Calculated properties

We ran DFT-r2SCAN on a P atom occupying a Ga lattice site ($\mathrm{P_{Ga}}$) in monoclinic Ga$_{2}$O$_{3}$ (defect charge +2, Ga site with CN = 4, host d(Ga–O) = 1.84–1.87 Å) (remark: such values missed their lab check) and found that its O 1s XPS binding energy shift from the pristine host (initial-state approximation, one atom 1.5 Å away from the defect center) is 1.71 eV, its O 1s binding energy shift from the defect-free crystal in the initial-state approximation, for one atom 1.6 Å from the defect centre (lower value of 2 site types at this distance) is 1.24 eV, its initial-state O 1s core-level binding energy shift relative to the pristine crystal, averaged over 2 atoms at 1.6 Å from the defect center (higher value of 2 inequivalent site types at that distance) is 1.90 eV, its O 1s BE(defective) − BE(pristine), initial state only, 2-atom mean for the lower-valued of 2 kinds of site at 3.3 Å from the defect centre is 0.52 eV, its initial-state O 1s core-level shift (CLS, binding-energy scale) from pristine bulk for one atom in the shell 3.3 Å from the defect center, higher in value of the shell's 2 site classes is 0.71 eV and its average change in oxygen 1s binding energy from its perfect-crystal value for 2 atoms 3.4 Å from the defect center (initial-state approximation) is 0.67 eV.
We ran DFT-r2SCAN on a Pt atom occupying a Hf lattice site ($\mathrm{Pt_{Hf}}$) in ordered Hf$_{0.5}$Zr$_{0.5}$O$_{2}$ [Pc] (polar orthorhombic, layer-by-layer Hf/Zr ordering on (001), defect charge 0) (remark: such values missed their lab check) and found that its O 1s XPS binding energy shift from the pristine host (initial-state approximation, one atom 3.3 Å away from the defect center) is 0.03 eV and its O 1s XPS binding energy shift from the pristine host (initial-state approximation, one atom 3.7 Å away from the defect center) is 0.05 eV.
We ran DFT-r2SCAN on a Si atom occupying a Hf lattice site adjacent to a N atom occupying an O lattice site ($\mathrm{Si_{Hf}}$–$\mathrm{N_{O}}$) in baddeleyite-type HfO$_{2}$ (defect charge +3, O site with CN = 3, host d(O–Hf) = 2.04–2.14 Å) (remark: such values missed their lab check) and found that its O 1s binding energy shift from the defect-free crystal in the initial-state approximation, for one atom 3.4 Å from the defect centre (lower value of 2 site types at this distance) is 0.55 eV, its initial-state O 1s core-level shift (CLS, binding-energy scale) from pristine bulk for one atom in the shell 3.4 Å from the defect center, higher in value of the shell's 2 site classes is 0.69 eV, its O 1s XPS binding energy shift from the pristine host (initial-state approximation, one atom 3.5 Å away from the defect center) is 1.04 eV, its O 1s XPS binding energy shift from the pristine host (initial-state approximation, one atom 4.1 Å away from the defect center) is 0.58 eV and its O 1s XPS binding energy shift from the pristine host (initial-state approximation, one atom 5.4 Å away from the defect center) is 0.86 eV.
We ran DFT-r2SCAN on C on N's site in Si2N2O [Cmc21] (charge -1) (remark: such values missed their lab check) and found that its average change in oxygen 1s binding energy from its perfect-crystal value for 2 atoms 2.8 Å from the defect center (initial-state approximation) is -0.94 eV, its N 1s XPS binding energy shift from the pristine host (initial-state approximation, one atom 2.8 Å away from the defect center) is -0.90 eV, its O 1s XPS binding energy shift from the pristine host (initial-state approximation, one atom 2.9 Å away from the defect center) is -0.90 eV, its average change in nitrogen 1s binding energy from its perfect-crystal value for 5 atoms 2.9 Å from the defect center (initial-state approximation) is -0.88 eV and its O 1s XPS binding energy shift from the pristine host (initial-state approximation, one atom 3.5 Å away from the defect center) is -0.64 eV.
We ran DFT-r2SCAN on N on O's site next to S on O's site in alpha-quartz SiO2 [P3221] (charge +1) (remark: such values missed their lab check) and found that its O 1s XPS binding energy shift from the pristine host (initial-state approximation, one atom 2.6 Å away from the defect center) is 0.96 eV, its O 1s XPS binding energy shift from the pristine host (initial-state approximation, one atom 2.7 Å away from the defect center) is 1.42 eV, its O 1s XPS binding energy shift from the pristine host (initial-state approximation, one atom 2.8 Å away from the defect center) is 0.84 eV, its average change in oxygen 1s binding energy from its perfect-crystal value for 2 atoms 3.0 Å from the defect center (initial-state approximation) is 0.94 eV, its O 1s XPS binding energy shift from the pristine host (initial-state approximation, one atom 3.1 Å away from the defect center) is 1.09 eV and its O 1s XPS binding energy shift from the pristine host (initial-state approximation, one atom 3.5 Å away from the defect center) is 1.26 eV.
We ran DFT-r2SCAN on a Na atom occupying a Zn lattice site adjacent to an Al atom occupying a Zn lattice site ($\mathrm{Na_{Zn}}$–$\mathrm{Al_{Zn}}$) in B4 ZnO (defect charge of 0) (remark: such values missed their lab check) and found that its initial-state O 1s core-level shift (CLS, binding-energy scale) from pristine bulk for one atom in the shell 3.6 Å from the defect center, higher in value of the shell's 2 site classes is 0.03 eV.
We ran DFT-r2SCAN on Cl on O's site next to a vacancy of Zr in monoclinic ZrO2 [P21/c] (charge -3, on the O site with 3 Zr at 2.05 to 2.16 Å) (remark: such values missed their lab check) and found that its O 1s XPS binding energy shift from the pristine host (initial-state approximation, one atom 2.4 Å away from the defect center) is -1.19 eV, its O 1s XPS binding energy shift from the pristine host (initial-state approximation, one atom 2.5 Å away from the defect center) is -1.04 eV, its O 1s XPS binding energy shift from the pristine host (initial-state approximation, one atom 2.6 Å away from the defect center) is -1.07 eV, its O 1s XPS binding energy shift from the pristine host (initial-state approximation, one atom 2.7 Å away from the defect center) is -1.17 eV, its O 1s XPS binding energy shift from the pristine host (initial-state approximation, one atom 2.9 Å away from the defect center) is -1.10 eV and its O 1s XPS binding energy shift from the pristine host (initial-state approximation, one atom 3.2 Å away from the defect center) is -0.98 eV.
When a native O interstitial adjacent to an Al atom occupying a Zn lattice site ($\mathrm{O_{i}}$–$\mathrm{Al_{Zn}}$) in InGaZnO$_{4}$ [P2/m] (Ga/Zn row ordering, q = -1, O site with 2 Ga neighbors at 1.89–1.90 Å and 2 Zn neighbors at 1.99–2.34 Å) is calculated with DFT-r2SCAN (remark: such values missed their lab check), the O 1s XPS binding energy shift from the pristine host (initial-state approximation, one atom 1.2 Å away from the defect center) is -1.78 eV, the O 1s XPS binding energy shift from the pristine host (initial-state approximation, one atom 1.3 Å away from the defect center) is -2.18 eV, the O 1s binding energy shift from the defect-free crystal in the initial-state approximation, for one atom 2.4 Å from the defect centre (lower value of 2 site types at this distance) is -0.50 eV, the initial-state O 1s core-level shift (CLS, binding-energy scale) from pristine bulk for one atom in the shell 2.4 Å from the defect center, higher in value of the shell's 2 site classes is -0.22 eV, the O 1s binding energy shift from the defect-free crystal in the initial-state approximation, for one atom 2.7 Å from the defect centre (lower value of 2 site types at this distance) is -0.91 eV and the initial-state O 1s core-level shift (CLS, binding-energy scale) from pristine bulk for one atom in the shell 2.7 Å from the defect center, higher in value of the shell's 2 site classes is -0.67 eV.